DFT results

- ZrCuF$_{6}$(001) slab in C2/m, #12, 4.1 Å thin film: DFT-HSE06 (remark: doubtful) electron affinity 6.05 eV
- ordered In$_{0.5}$Al$_{0.5}$Sb in Pm, #6, V$_{\mathrm{Al}}$ (q = 0) defect (site 1 of 3), cell size N$_{atoms}$ = 48: DFT-HSE06 calculated maximum bandgap in the neighbourhood of the Fermi energy 0.918 eV, calculated highest occupied to lowest unoccupied eigenvalue gap 0.000 eV
- TiZrGe in I4/mmm, #139: BEEF-vdW (remark: doubtful: it includes the strain energy of another functional's geometry) heat of formation -0.71 eV/atom
- Zr2S3 in R-3: r²SCAN+SOC density of states N(E) averaged over approximately E$_{F}$ ± 0.2 eV 0.410 states/eV per atom
- Ni$_{2}$P$_{2}$O$_{7}$ in C2/m, #12, V$_{\mathrm{O}}$ (q = 0) defect (site 1 of 3), cell size N$_{atoms}$ = 33: N12 (remark: not the ground state) net spin magnetic moment per cell 12 μ_B, largest local magnetic moment (spin contribution) 1.584 μ_B
- FeRh4AuGa2 in P4/mmm, neutral Au vacancy, 32-atom cell, from the pure elements: r²SCAN-L (remark: doubtful: it includes the strain energy of another functional's geometry) formation energy 0.66 eV
- RbLi2F3 in I4/mmm, (100) surface, 5.8 Å film: DFT-HSE06 electron affinity 0.85 eV
- Al$_{4}$CoRhRu$_{2}$ in R3m, #160, Ni$_{\mathrm{Ru}}$ defect (8-fold site), sublattice concentration 1/8: DFT-r2SCAN energy of substitution -0.13 eV
- PdNb$_{2}$(101) slab in I4/mcm, #140, 7.9 Å thin film: DFT-PBEsol surface energy γ 2.37 J/m²
- Bi$_{4}$Sb$_{2}$S$_{2}$Te$_{7}$ in P1, #1, ultrathin sheet, 2-layer slab: r²SCAN+D3(BJ) (remark: doubtful) electron affinity 4.85 eV
- Ag3Zn4Al4 in P-1, neutral H interstitial, 33-atom cell, from the pure elements: r²SCAN+rVV10 formation energy 0.65 eV
- cubic BAs in F-43m, Mn substituting for B, 1 in 27: DFT (LDA) (remark: doubtful: the moment doesn't fit the electron count, so bands are partly filled on this k-mesh) net spin magnetic moment per cell 3.858 μ_B, largest local magnetic moment (spin contribution) 3.290 μ_B
- PtHf$_{4}$Se$_{6}$Te$_{4}$ in P3m1, #156: r²SCAN+D3(BJ) lattice constant a 3.836 Å, unit-cell edge length c 31.48 Å
- Sn4PtS9Se in Cm, Pb substituting for Sn (site 4 of 4), 25% Pb: r²SCAN+D3(BJ) calculated maximum bandgap in the neighbourhood of the Fermi energy 0.618 eV, calculated highest occupied to lowest unoccupied eigenvalue gap 0.618 eV
- Sn$_{2}$FeLiO$_{6}$ in C2/c, #15, Cd$_{\mathrm{Fe}}$ defect, sublattice concentration 1/4: DFT-r2SCAN (remark: not the ground state) energy of substitution 2.23 eV
- CoHfGe$_{2}$ in P4/nmm, #129, W$_{\mathrm{Hf}}$ defect, sublattice concentration 1/8: rMS-RPBEl density of states N(E) averaged over approximately E$_{F}$ ± 0.4 eV 0.480 states/eV per atom
- NbFe4Pd in F-43m, neutral Nb-on-Pd antisite, 24-atom cell: DFT-PBEsol density of states N(E) averaged over approximately E$_{F}$ ± 0.4 eV 0.986 states/eV per atom, spin polarisation of the electronic states near the Fermi level -8.53 %, net spin magnetic moment per cell 22.16 μ_B, largest local magnetic moment (spin contribution) 1.549 μ_B
- MoTiV$_{2}$O$_{8}$ in Immm, #71: DFT-PBEsol density of states N(E) averaged over approximately E$_{F}$ ± 0.4 eV 0.543 states/eV per atom, spin polarisation of the electronic states near the Fermi level 50.80 %, Voigt–Reuss–Hill shear modulus 109.1 GPa, VRH Young's modulus 284.1 GPa, largest local magnetic moment (spin contribution) 1.040 μ_B, ν (Hill average) 0.302
- chalcopyrite ZnSiAs$_{2}$ in I$\bar{4}$2d, #122, Hg$_{\mathrm{Zn}}$ defect, sublattice concentration 1/16: DFT-r2SCAN energy of substitution 1.06 eV
- CrRbSe$_{2}$ in P$\bar{3}$m1, #164: PBEsol+DMFT largest paramagnetic-state d-shell local moment at long times 3.307 μ_B, maximum short-time (τ = 0) d-shell moment 3.494 μ_B
- Zn$_{6}$TiSc$_{2}$ in P6/mmm, #191: PET-OMat-S (machine-learned potential) elastic constant C$_{44}$ 37.91 GPa, ν (Hill average) 0.256, aggregate compressional wave velocity V$_{P}$ 5.010 km/s, polycrystalline transverse sound velocity 2.868 km/s, Debye temperature derived from elastic moduli 370.5 K
- Mn6Co5Ge in Cmmm, (010) surface, 12.1 Å film: DFT-PBEsol surface energy γ 2.78 J/m²
- HgTeSe$_{2}$ in C2/m, #12: HSE06+D3 calculated E$_{gap}$ 1.02 eV
- Ga4Al4P5As3 in Pmm2, neutral As interstitial, 32-atom cell, from the pure elements: DFT (LDA) (remark: doubtful: it includes the strain energy of another functional's geometry) formation energy 2.95 eV
- Po$_{2}$S$_{3}$O in Pn$\bar{3}$m, #224: DFT (LDA) mean atomic volume 21.7 Å³ per atom
- TiPdZn2 in F-43m: rMS-RPBEl density of states N(E) averaged over approximately E$_{F}$ ± 0.2 eV 0.487 states/eV per atom, ⟨v$_{F}$⟩ 3.356 10⁵ m/s
- Al$_{2}$CuAg$_{2}$(10$\bar{1}$1) slab in R$\bar{3}$m, #166, 9.9 Å thin film: HISS density of states N(E) averaged over approximately E$_{F}$ ± 0.2 eV 0.267 states/eV per atom
- HfSTe in P3m1, #156, ultrathin sheet, 3-layer slab: DFT-r2SCAN valence band maximum below the vacuum level 4.78 eV
- SnGaY$_{2}$Ge in P2$_{1}$/m, #11, V$_{\mathrm{Y}}$ (q = 0) defect, 30-atom supercell, referenced to the pure elements: DFT (LDA) (remark: doubtful: it includes the strain energy of another functional's geometry) formation energy 3.92 eV
- Ir$_{2}$Sc$_{3}$Mg in P4/mmm, #123, Cd$_{\mathrm{Mg}}$ defect, sublattice concentration 1/4: r²SCAN+SOC density of states N(E) averaged over approximately E$_{F}$ ± 0.4 eV 0.468 states/eV per atom
- Al$_{6}$RhIr$_{3}$ in P3m1, #156: TPSS density of states N(E) averaged over approximately E$_{F}$ ± 0.4 eV 0.472 states/eV per atom
- SnK$_{2}$Br$_{4}$(001) slab in C2/m, #12, 15.7 Å thin film: DFT-r2SCAN electron affinity 2.55 eV